SiBr* decomposition to Br* and Si* over the silicon-terminated (111) facet of C54 TiSi2 by harmonic transition-state theory on optB88-vdW//rev-vdW-DF2 (remark: the same calculation in rev-vdW-DF2 missed its lab check on barriers; the surface itself rearranges) -> log10 of the site-normalized backward rate constant in s⁻¹ at unit coverages, 300 °C 9.9